* PdNiLaGe<sub>2</sub> in No. 119: r2SCAN meta-GGA nearest-neighbour Ni–Ge distance 2.47 Å, nearest-neighbour Pd–Ge distance 2.47 Å, nearest-neighbour La–Ge distance 3.30 Å
* Ru<sub>4</sub>CoHf<sub>5</sub> in No. 123: r2SCAN meta-GGA nearest-neighbour Hf–Co distance 2.77 Å, nearest-neighbour Hf–Ru distance 2.79 Å